Computed values

compound & symmetry & theory & ρ [g/cm^3] & average distance from each atom to its closest neighbor [angstrom] & cell length a [angstrom] & c-axis lattice parameter [angstrom] & Ca-site bond distance averaged over the first neighbor shell [angstrom] \\
\hline
tetragonal Sc2Ca2O5 & P4/mmm, no. 123 & DFT-r2SCAN & 3.416 & 2.146 & 4.002 & 7.588 & 2.784 \\